Computed values

According to r2SCAN+rVV10, the (111) surface of cubic cesium hexabromotungstate(IV) (Cs2WBr6) [#225] (12.2 Å film) has a density of states N(E) averaged over approximately E_F ± 0.2 eV of 1.454 states/eV per atom.
At the PET-OMAD-S (machine-learned potential) level, Ag4Al3GaSe8 [P1] shows an E_f of -0.5 eV/atom.
At the HSE06 level, a neutral aluminum vacancy in tetragonal AlFe4Si3 [#123] (32-atom cell) shows a density of states N(E) averaged over approximately E_F ± 0.4 eV of 0.251 states/eV per atom.
At the HSE06 level, the (11-20) surface of trigonal AlTaN2 [#156] (9.3 Å film) shows an ionization energy of 3.4 eV.